DFT results

We ran DD-PBE0 on HSE06 geometries on a complex of a substitutional bismuth impurity and a substitutional sulfur impurity in Si (charge 0, spin 1/2, about Cs symmetry, nucleus: Bi with 3 Si at 2.62 Å, part of the defect, 3.82 Å from the atom with the most spin) (remark: probably depends on the cell's size; rough, as it's sensitive to the k-mesh; the isotropic part lacks core polarization) and found that its Fermi contact hyperfine coupling of ²⁰⁹Bi is 460 MHz and its anisotropic ²⁰⁹Bi hyperfine constant b (A∥ = a + 2b) is 0.76 MHz.